Calculated properties

Ga1 K1 S3 Se1 Sn1 [P1] by LDA => lowest optical-branch frequency at the BZ center (negative for an imaginary mode) 61.99 cm-1
Ge1 Sn9 [R3m] by GFN1-xTB (tight binding) => lowest optical-branch frequency at the BZ center (negative for an imaginary mode) 23.29 cm-1